Calculated properties

- TiN(100) (clean surface), Hf atom (in C4H12HfN2; bonded to 2 N, and to N of the surface) of the adsorbed product of the step Hf(NMe2)3* → Hf(NMe2)2* + NMe2* (earlier: Hf(NMe2)4 dissociates at its bond to NMe2), adsorbed at a surface density of 0.86 × 10¹⁴ per cm²: r²SCAN ΔSCF on r²SCAN+rVV10 geometries (remark: not checked against measurements; the program warned about the relaxation's electronic state; the product may have lower forms; less sure for a transition metal in a compound) core-level Hf 4f7/2 binding-energy shift (relative to Hf bonded to 4 N in gaseous Hf(NMe2)4, after adding the adsorbate-free surface's work function) -2.70 eV, initial-state part of the Hf 4f7/2 shift (relative to Hf bonded to 4 N in gaseous Hf(NMe2)4, after adding the adsorbate-free surface's work function) 0.00 eV, final-state (screening) part of the Hf 4f7/2 shift (relative to Hf bonded to 4 N in gaseous Hf(NMe2)4, after adding the adsorbate-free surface's work function) -2.70 eV
- second intermediate in the aqueous cleavage of the Si-O bond of Si(OH)3-OB(OH)3⁻ (a cluster model of borosilicate glass) by H2F3⁻, 3 further explicit waters, etchant at 1 mol/L, associative path; at this point: adduct: B3LYP-D4/C-PCM (remark: continuum solvation is poor at so high a charge) Si-O distance (bond to the leaving group) 1.967 Å, Si-F distance (new bond) 1.700 Å, angle between the new bond and the bond to the leaving group 175 degrees
- thermal Pt(CH3)2(cod)/O2/H2 ALD process for Pt on Pt(111), doses: 10 Pa for 2 s then 100 Pa for 10 s then 100 Pa for 10 s, with 5 s purges, cod: 1,5-cyclooctadiene: a mean-field microkinetic model on RPBE//rev-vdW-DF2 (worse than guessing on published processes) (remark: this model missed its lab check; the precursor already loosens a ligand as it lands; the model has no sink for the precursor's carbon, so any that stays limits growth; etching; that may be false, as this functional puts deposition too far uphill; etching may be this functional's error) net Pt growth per cycle (400 °C) -2.9 atoms/nm²
- InP in F-43m, ordered alloy with Si on 1 of 8 In sites, neutral In7SiP8 cell of symmetry F-43m, in tension along [111], other stresses relaxed: DFT-PBEsol true tensile stress (at 1% tensile strain) 0.70 GPa, true tensile stress (at 2.5% tensile strain) 1.84 GPa, true tensile stress (at 5% tensile strain) 4.00 GPa, true tensile stress (at 7.5% tensile strain) 6.15 GPa, true tensile stress (at 10% tensile strain) 8.15 GPa, true tensile stress (at 12.5% tensile strain) 9.86 GPa
- O-doped cubic BN (F-43m) with 3.12% of the N sites substituted (2.7×10²¹ cm⁻³), periodic neutral impurities, r2SCAN lattice of the undoped host, spin-orbit coupling neglected: LAK on r²SCAN geometries (remark: the same calculation in HSE06 missed its lab check) calculated change in the band gap on doping (between the host-like band edges) -0.040 eV
- AlSb in F-43m, Fe on Al's site at the Sb core of the 30° Shockley partial, Burgers vector 1/6⟨112⟩, line along ⟨110⟩, glide plane (111), core structure: glide set, with its core atoms paired along the line, one defect per 17.5 Å of line: HSE06 on r²SCAN geometries (remark: the same calculation in r2SCAN missed its lab check in Si; includes the potential of a charged line, which depends on the cell) binding energy to the dislocation (positive if they attract, Fermi level 0.14 eV above the valence band) 0.42 eV, binding energy to the dislocation (positive if they attract, Fermi level 1.01 eV above the valence band) 0.48 eV
- glassy Ta3N5, reaction Ta-N + H2S → Ta-SH + H-N of one molecule with one Ta-N bond, for a single typical 2.09 Å bond, target Ta 5-fold coordinated by N, leaving N 4-fold by Ta at 97°, 99° and 148° to the bond: r²SCAN+rVV10 (remark: a learned potential made the glass; other bonds change too) zero-point correction to the energy of the molecule beside the bond before it reacts (relative to the free gas and the empty glass) 0.13 eV
- alpha-quartz silicon dioxide, nearest-neighbor Na_{i}–Al_{Si} pair, charge -1, spin 1/2, about C1 symmetry, nucleus: O with 2 Si at 1.59 to 1.78 Å and 1 Na at 2.39 Å, 1.78 Å from the atom with the most spin: DFT-HSE06 (remark: this charge is never the stable one) net p spin on the atom (in its PAW sphere) 0.079 electrons